Calculated properties

Within HISS, a C dangling bond (backed by three Si, a C adatom over a second-layer C) with B in place of the C near the interface of SiO2 on the polar faces of 4H-SiC (in a-SiO2 0.4 Å from interface 1, the Si-face 4H-SiC(0001)/a-SiO2 interface) (remark: one site in one model; shallow levels aren't counted) is found to have a q(E_F = E_VBM), 4H-SiC of 2 e and an equilibrium charge state at E_F = E_C in 4H-SiC of 0.00 e.